lead(II) selenide (PbSe) [P63mc, #186], n-type conduction; r²SCAN + SOC (remark: The undoped crystal's own electrons and holes change the coefficient by 10 μV/K or more up to 10¹⁹ per cm³ at 300 K, up to 10¹⁹ at 600 K and up to 10²⁰ at 900 K, and the second set's often at heavier doping and lower temperature too. Those values hang on the gap, and on giving electrons and holes the same relaxation time. r2SCAN usually makes a gap too narrow. HSE06 gives these bands a gap of 0.11 eV); highest power factor over relaxation time (300 K): 13 ×10¹⁰ W/(m K² s); highest power factor over relaxation time (600 K): 35 ×10¹⁰ W/(m K² s); highest power factor over relaxation time (900 K): 61 ×10¹⁰ W/(m K² s)
Bi7Ta3O18 [C2/m, #12], holes in the valence band; r²SCAN + SOC; highest power factor over relaxation time (300 K): 3.6 ×10¹⁰ W/(m K² s); highest power factor over relaxation time (600 K): 5.2 ×10¹⁰ W/(m K² s); highest power factor over relaxation time (900 K): 5.9 ×10¹⁰ W/(m K² s)